Computed values

Crystal & Space group & System & Functional & Remark & Axial ⁹¹Zr hyperfine coupling b (A∥ = a + 2b) [MHz] \\
\hline
monoclinic zirconia & - & Zr monovacancy, charge -3, spin 1/2, about C1 symmetry, nucleus: Zr with 7 O at 2.04 to 2.29 Å, 2.06 Å from the atom with the most spin & PBEsol on HSE06 geometries & this charge is never the stable one; the isotropic part lacks core polarization & -1.89 \\
monoclinic HfZrO₄ (HZO) & Pc, #7 & Sb replacing Hf, polar orthorhombic phase, Hf and Zr in alternate (001) planes, charge -2, spin 1/2, about C1 symmetry, nucleus: Zr with 7 O at 2.08 to 2.29 Å, 3.33 Å from the atom with the most spin & DD-PBE0 on HSE06 geometries & hardly checked against measurements for such a metal; this charge is never the stable one; a lower, rearranged state exists; the orbital term is left out, and may be large; the isotropic part lacks core polarization & -8.97 \\
α-alumina & R3̄c, #167 & Zr replacing Al, charge 0, spin 1/2, about C1 symmetry, nucleus: Zr with 6 O at 1.99 to 2.19 Å, part of the defect and with the most spin & r²SCAN on HSE06 geometries & hardly checked against measurements for such a metal; the orbital term is left out, and may be large; the isotropic part lacks core polarization; in a test radical the isotropic part was over 25% off the all-electron value & 25.7 \\
α-quartz SiO2 & P3221 & Zr on Si's site, charge -1, spin 1/2, about C2 symmetry, nucleus: Zr with 4 O at 2.00 to 2.02 Å, part of the defect and with the most spin & PBEsol on HSE06 geometries & hardly checked against measurements for such a metal; a lower, rearranged state exists; the orbital term is left out, and may be large; the isotropic part lacks core polarization & -8.62 \\